Calculated properties

glassy 84.4ZnO-15.6Al2O3 (mol%); r2SCAN+rVV10 (remark: a learned potential made the glass); Cahill-Pohl minimum thermal conductivity at 300 K 1.0 W/(m K); Cahill-Pohl minimum thermal conductivity at high temperature 1.1 W/(m K); longitudinal speed of sound 5.48 km/s; transverse speed of sound 2.70 km/s